{"formula": "Li4MoB4", "sg": "P-3m1", "xc": "r2SCAN meta-GGA", "mean atomic volume [A^3/atom]": 13}
{"formula": "P1 Si1 Sn1", "sg": "P-3m1", "xc": "optB86b-vdW", "mean atomic volume [A^3/atom]": 23}
{"formula": "La2AsI2", "sg": "P-3m1", "xc": "r2SCAN+rVV10", "mean atomic volume [A^3/atom]": 36}
{"formula": "genthelvite (Zn4Be3Si3O12S)", "xc": "r2SCAN meta-GGA", "mean atomic volume [A^3/atom]": 12}